When Au incorporated on the Ni sublattice (site 4 of 4) in tetragonal Ni9Sn2Sb (P4/mmm) (on 1 of 36 sublattice sites) is calculated with r2SCAN+rVV10, the DOS within ~0.4 eV of E_F is 0.601 states/eV per atom.